Computed values

CuAu-I ordered InGaAs2 [P-4m2], under biaxial strain of +0.5% in the (001) plane | DFT (PBEsol) | unit-cell edge length a: 4.169 Å | unit-cell parameter c: 5.873 Å | theoretical density: 5.440 g/cm^3 | average nearest-neighbor distance: 2.518 Å | shortest As–neighbor distance in the first coordination shell: 2.485 Å | longest As–X distance (X = first-shell neighbor): 2.618 Å